Computed values

Q: What does PBEsol give for LiSbTe2 in P4mm, #99?
A: The cell parameter a is 4.247 Å, the c-axis length is 6.203 Å, the ρ is 5.698 g/cm3 and the ⟨dNN⟩ is 2.847 Å.

Q: What does r2SCAN give for Al2WO6 in P-31m?
A: The cell parameter a is 4.755 Å, the c-axis length is 4.274 Å, the ρ is 6.623 g/cm3, the ⟨dNN⟩ is 1.897 Å, the d_min(W–first shell) is 1.926 Å and the d_max from W to its first coordination shell is 1.926 Å.